{"compound": "Fe4Co5Pd", "space_group": "Cmmm", "method": "SevenNet-0 (machine-learned potential)", "remark": "doubtful: it relaxed to a cell whose proportions differ from the given one's by over 8%", "V/N [Å3/atom]": 12}
{"compound": "spinel ZnIn₂O₄", "method": "PBEsol", "V/N [Å3/atom]": 13}
{"compound": "PbGe₄SiN₈", "space_group": "C2/m, No. 12", "method": "rev-vdW-DF2", "hole effective mass (harmonic mean over directions) [m_e]": 0.843}
{"compound": "Fe2Pt2PdNi3", "space_group": "Pmm2", "system": "-3% uniaxial strain along [001]", "method": "PET-OMat-S (machine-learned potential)", "V/N [Å3/atom]": 13}